Formula	Case	Method	Remark	log10 of the rate constant from the adsorbed state in s⁻¹ at 250 °C
hydroxylated monoclinic HfO2(-111), with 2.3 terminal OH and 2.3 bridging OH per nm²	reaction Ru(EtCp)2 → Ru(EtCp)* + EtCp* (Ru(EtCp)2 = bis(ethylcyclopentadienyl)ruthenium), 1.31 nm² cell, gas at 10 Pa	transition-state theory on HSE06-D3(BJ)//r2SCAN+rVV10	r2SCAN+rVV10 missed its lab check on sticking probabilities; with estimated vibrations	-13.6